Q: What does HSE06 give for P on O's site in alpha-Al2O3 in R-3c (charge -1)?
A: The radial distance R of the 2 nearest Al atoms from P is 2.08 Å, the k$_{stretch}$(P–Al) for the 2 nearest Al atoms is 20.2 eV/Å², the P–Al distance (3rd to 4th nearest Al atoms) is 2.16 Å and the P–Al stretching force constant for the 3rd to 4th nearest Al atoms is 14.6 eV/Å².

Q: What does PBEsol give for cubic AlP?
A: The radial distance R of the 4 nearest Al atoms from P is 2.37 Å and the k$_{stretch}$(P–Al) for the 4 nearest Al atoms is 6.3 eV/Å².

Task: estimate the HSE06 result for a P atom occupying a Sb lattice site in cubic AlSb (charge state q = 0).
Answer: radial distance R of the 4 nearest Al atoms from P 2.45 Å and k$_{stretch}$(P–Al) for the 4 nearest Al atoms 4.5 eV/Å²